Calculated properties

Crystal	Symmetry	Case	Method	Average nearest-neighbor distance around Ge (CN = 4) [Å]
ordered Si$_{0.5}$Ge$_{0.5}$	Pmma	2/2 SL	PBE	2.450